formula  system  method  new C–Li bond length in the product [Å]
LiF(100) slab  ligand transfer F* + AlCl(CH3)2 → CH3* + AlFCl(CH3), which hands CH3 to a top Li atom (originally bonded to 5 F), 1.18 nm² cell  r2SCAN+rVV10  2.34